crystal  space group  method  result
kosnarite (KZr₂(PO₄)₃)  -  r²SCAN  K-projected mean phonon frequency 102 1/cm; Zr-projected mean phonon frequency 235 1/cm; P-projected mean phonon frequency 656 1/cm; O-projected mean phonon frequency 495 1/cm
CaTa₂O₃(PO₄)₂  C2/c  r²SCAN  constant-volume specific heat capacity at 298 K 0.424 J g⁻¹ K⁻¹